First-principles data

SrMgPH [No. 187]; HSE (remark: doubtful: the cell's symmetry or starting geometry may have kept it from a lower structure); directional harmonic mean hole mass ⟨1/m_h*⟩⁻¹: 0.398 mₑ
CsHTe [No. 11]; r2SCAN+D3(BJ)-ATM; directional harmonic mean hole mass ⟨1/m_h*⟩⁻¹: 0.792 mₑ
NbSeSH [No. 160], periodic 1/1 multilayer; HSE06+D3(BJ); directional harmonic mean hole mass ⟨1/m_h*⟩⁻¹: 1.021 mₑ; Hill-averaged shear modulus G_H: 52.37 GPa; E_Hill: 126.6 GPa; C11: 254.4 GPa; C12: 69.30 GPa; C13: 13.95 GPa
LiBS2 [I-42d]; r2SCAN+D4; directional harmonic mean hole mass ⟨1/m_h*⟩⁻¹: 0.492 mₑ; median of the optical transition energies: 7.314 eV
wurtzite-derived zinc antimony nitride; GGA-PBEsol (remark: doubtful: the gap is so narrow that the bands may be inverted); directional harmonic mean hole mass ⟨1/m_h*⟩⁻¹: 0.188 mₑ
3R beta-CuCNS; HSE; directional harmonic mean hole mass ⟨1/m_h*⟩⁻¹: 0.685 mₑ
InNbO4 [Cmcm]; LAK; directional harmonic mean hole mass ⟨1/m_h*⟩⁻¹: 1.370 mₑ
TlRbLi2TeSe [No. 6], periodic 4/4 multilayer; GGA-PBEsol; directional harmonic mean hole mass ⟨1/m_h*⟩⁻¹: 0.590 mₑ